DFT results

compound; space group; functional; result
monoclinic PbCu₂O₂; #15; r²SCAN+U; "a-axis lattice thermal conductivity κ_lat at room temperature (r2SCAN+U, phonon BTE) 3.10 W m⁻¹ K⁻¹; lattice thermal conductivity along the b axis at room temperature (BTE, r2SCAN+U) 2.39 W m⁻¹ K⁻¹; lattice thermal conductivity along the c axis at room temperature (BTE, r2SCAN+U) 3.06 W m⁻¹ K⁻¹; maximum directional κL at room temperature from the r2SCAN+U phonon Boltzmann transport equation 3.21 W m⁻¹ K⁻¹; phonon mean free path at 50% cumulative lattice thermal conductivity at room temperature (BTE, r2SCAN+U) 20.2 nm; r2SCAN+U BTE mean phonon thermal conductivity at room temperature neglecting phonon-isotope scattering 2.68 W m⁻¹ K⁻¹"
CaBi4O9; P2/c; perturbation theory (r²SCAN); electronic relative permittivity εel provided to AMSET 5.9